First-principles data

Task: estimate the r²SCAN+rVV10 result for a gain peak (mostly the antisymmetric deformation of CH3 bonded to Si) in the infrared difference spectrum (after less before, reacting groups only, field normal to the surface, 20 cm-1 line width) of the step SiMe3Cl → SiMe3* + Cl* on clean p(2×2)-reconstructed Si(100) surface with asymmetric dimers (cell area 1.2 nm²) (remark: not checked against measurements; this method's intensities are noisy on Si and Ge, and weak ones by twofold or more; the product may have lower forms).
Answer: IR intensity gained per cell (single-line equivalent at equal height) 2.2 km/mol